Hg4Te3S (P-43m), Cl substituting for Te, 1 in 12 by DFT (PBEsol) → a-axis lattice constant 6.362 Å, avg. dopant–NN distance (4 neighbors) 2.929 Å, relative variation of the volume per atom -0.051 %
Hf₄SnGeSi₂O₁₆ (P-4m2) by DFT (PBE) → E_mix (ref. Hf₂SnSiO₈ and Hf₂GeSiO₈, both I-4m2) 2.122 meV per atom
VMnC (I-4m2), (100) facet, slab thickness = 3.9 Å by DFT (PBEsol) (remark: doubtful) → near-Fermi-level density of states (DOS, window half-width ≈ 0.2 eV) 1.139 states/eV per atom
Cs₂PbCdBr₃Cl₃ (Pmmm) by DFT (PBE) (remark: doubtful: it includes the strain energy of another functional's geometry) → E_mix (ref. Cs₂PbCdBr₆ and Cs₂PbCdCl₆, both P4/mmm) -2.151 meV per atom